When Hf7Ir2N6 (R-3m) is calculated with DFT-r2SCAN, the shear modulus is 135 GPa and the Young's modulus is 344 GPa.

We ran r2SCAN+rVV10 on palladium(IV) oxide (Pnnm, orthorhombic) and found that its shear modulus is 60 GPa and its Young's modulus is 155 GPa.

When Zn3In3GaAs4Te3 (R3) is calculated with r2SCAN+rVV10, the shear modulus is 28 GPa and the Young's modulus is 73 GPa.

We ran DFT-r2SCAN on Ca₂La₃Ge₃ (P6₃/mcm, hexagonal) and found that its shear modulus is 32 GPa and its Young's modulus is 80 GPa.

We ran r2SCAN+rVV10 on SrBeSi (P6₃/mmc, hexagonal) and found that its shear modulus is 51 GPa and its Young's modulus is 120 GPa.

When ZnBe₃Te₄ (Pmn2₁, orthorhombic) is calculated with r2SCAN+rVV10, the shear modulus is 37 GPa and the Young's modulus is 92 GPa.

When Zn₂Be₃Te₅ (P2₁, monoclinic) is calculated with DFT-r2SCAN, the shear modulus is 34 GPa and the Young's modulus is 85 GPa.

When SmRuGe (I4/mmm, tetragonal) is calculated with DFT-r2SCAN, the shear modulus is 52 GPa and the Young's modulus is 130 GPa.

We ran DFT-r2SCAN on RaPbS₂ (P2₁/c, monoclinic) and found that its shear modulus is 12 GPa and its Young's modulus is 31 GPa.

When W₂₄Mo₃TcGeAs (P4mm, tetragonal) is calculated with DFT-r2SCAN, the shear modulus is 151 GPa and the Young's modulus is 382 GPa.

We ran DFT-r2SCAN on Sr2TaN3 (C2/c) and found that its shear modulus is 41 GPa and its Young's modulus is 104 GPa.

When BaIrSi₃ (I4mm, tetragonal) is calculated with DFT-r2SCAN, the shear modulus is 57 GPa and the Young's modulus is 146 GPa.

When Y₈CdMn₇O₂₄ (P-1, triclinic) is calculated with r2SCAN+U, the shear modulus is 70 GPa and the Young's modulus is 186 GPa.

When La2FeB10 (Pbam) is calculated with DFT-r2SCAN, the shear modulus is 160 GPa and the Young's modulus is 371 GPa.

When Zn₇HfPO₄N₅ (Cc, monoclinic) is calculated with DFT-r2SCAN, the shear modulus is 56 GPa and the Young's modulus is 148 GPa.

We ran DFT-r2SCAN on CaPb₂MgO₆ (R-3, rhombohedral) and found that its shear modulus is 53 GPa and its Young's modulus is 139 GPa.

We ran r2SCAN+rVV10 on Li₂CO₃·H₂O (P2₁/c, monoclinic) and found that its shear modulus is 26 GPa and its Young's modulus is 66 GPa.

When Sn₄Sb₃ (R-3m, rhombohedral) is calculated with r2SCAN+rVV10, the shear modulus is 30 GPa and the Young's modulus is 74 GPa.

We ran DFT-r2SCAN on Zr₁₁NbSn₆ (P-31m, trigonal) and found that its shear modulus is 54 GPa and its Young's modulus is 141 GPa.

We ran r2SCAN+rVV10 on Fe₂Ti₂TeSe (P-4m2, tetragonal) and found that its shear modulus is 85 GPa and its Young's modulus is 218 GPa.

When LaIr₂Ga₃ (Cmcm, orthorhombic) is calculated with DFT-r2SCAN, the shear modulus is 49 GPa and the Young's modulus is 131 GPa.

When cadmium indium telluride (P-42m, tetragonal) is calculated with r2SCAN+rVV10, the shear modulus is 15 GPa and the Young's modulus is 39 GPa.

When CdGaON (Pca2₁, orthorhombic) is calculated with DFT-r2SCAN, the shear modulus is 53 GPa and the Young's modulus is 143 GPa.

When Ba₆Si₂O₉S (Fm-3m, cubic) is calculated with DFT-r2SCAN, the shear modulus is 35 GPa and the Young's modulus is 91 GPa.

When Pd₅Hg (C2/m, monoclinic) is calculated with DFT (LDA), the shear modulus is 51 GPa and the Young's modulus is 141 GPa.

We ran DFT-r2SCAN on Cu₃Al₁₀Se₁₇ (C2, monoclinic) and found that its shear modulus is 23 GPa and its Young's modulus is 60 GPa.

When Sc₃AlO₆ (Ia-3, cubic) is calculated with DFT-r2SCAN, the shear modulus is 94 GPa and the Young's modulus is 242 GPa.

When MnFe₃Ga₂ (C2/c, monoclinic) is calculated with DFT-r2SCAN, the shear modulus is 63 GPa and the Young's modulus is 163 GPa.

When Sc₄V₂O₁₁ (P-1, triclinic) is calculated with r2SCAN+U, the shear modulus is 57 GPa and the Young's modulus is 146 GPa.

We ran DFT-r2SCAN on ReRu₂Ir (Cmcm, orthorhombic) and found that its shear modulus is 229 GPa and its Young's modulus is 570 GPa.

When Zn3WO6 (R3) is calculated with r2SCAN+rVV10, the shear modulus is 53 GPa and the Young's modulus is 143 GPa.

We ran DFT-r2SCAN on Ta₂CoNiGe₂ (Pmn2₁, orthorhombic) and found that its shear modulus is 98 GPa and its Young's modulus is 254 GPa.